compound  case  theory  remark  isotropic ¹⁷O hyperfine coupling a [MHz]  axial ¹⁷O hyperfine coupling b (A∥ = a + 2b) [MHz]  quadrupole coupling eQVzz/h of ¹⁷O [MHz]  net spin on the atom (in its Voronoi cell) [electrons]
alpha-quartz silicon(IV) oxide  B_Si-H_i pair, charge -1, spin 1/2, about C1 symmetry, nucleus: O with 1 B at 1.47 Å and 1 Si at 1.58 Å, 2.21 Å from the atom with the most spin  DD-PBE0 on HSE06 geometries  this charge is never the stable one  -21.7  -6.94  -6.28  0.035